According to DFT-LDA, Cu2HgSiSSe3 (Cm, no. 8) (remark: doubtful: the gap is so narrow that the bands may be crossed or inverted) has a theoretical smallest direct gap of 0.084 eV.
At the r²SCAN+D3(BJ) level, bismuth disulfide (C2/m, no. 12) (P = 2 GPa) shows a theoretical smallest direct gap of 1.567 eV.
According to HSE06+D3(BJ), C2H12Ga2N2 (P21/c, no. 14) has a theoretical smallest direct gap of 6.078 eV.
According to TPSSh, the yttrium scandium oxide Y3ScO6 (R-3, no. 148) has a theoretical smallest direct gap of 5.664 eV.
According to GW (G₀W₀@PBEsol), K2MgCl2I2 (I4/mmm, no. 139) (P = 2 GPa) has a theoretical smallest direct gap of 6.142 eV and a median energy of the optical transitions of 10.50 eV.
At the TASK level, Ca4MgCdP2As2 (Cm, no. 8) shows a theoretical smallest direct gap of 2.443 eV.
At the B3PW91 level, the rhodium bismuth selenide RhBiSe (P213, no. 198) (P = 6 GPa) shows a theoretical smallest direct gap of 1.695 eV and a median energy of the optical transitions of 3.334 eV.
At the PBEsol+D3(BJ) level, the calcium silver tin selenide CaAg2SnSe4 (I-42m, no. 121) shows a theoretical smallest direct gap of 0.564 eV.
At the evGW0@PBEsol level, C10H4Cl2N2S (P-1, no. 2) shows a theoretical smallest direct gap of 3.554 eV.
At the HSE06 hybrid DFT level, Mg3SSe2 (P3m1) shows a theoretical smallest direct gap of 3.750 eV and a hole mass (harmonic mean over directions) of 0.795 m_e.
According to r²SCAN0, In3Al2BP6 (P3m1, no. 156) (P = 6 GPa) has a theoretical smallest direct gap of 1.465 eV.
At the HSE06 hybrid DFT level, Cu3AgZn2Si2Te8 (C2) (+1% biaxial strain in the (010) plane) shows a theoretical smallest direct gap of 0.985 eV and a median energy of the optical transitions of 4.393 eV.
At the evGW0@r²SCAN level, Te2SeSO8 (Cm, no. 8) (-0.5% strain applied along the [010] axis) shows a theoretical smallest direct gap of 5.003 eV.
According to HSE06 hybrid DFT, YSc3BN5 (Imm2) has a theoretical smallest direct gap of 0.889 eV and a median energy of the optical transitions of 4.343 eV.
At the mBJ level, NaCaHfNbO6 (F-43m, no. 216) (in the unit cell of NaSrHfNbO6) shows a theoretical smallest direct gap of 3.565 eV.
According to sX-LDA, C22H10Cl4N2 (P-1, no. 2) (P = 1.5 GPa) has a theoretical smallest direct gap of 1.651 eV.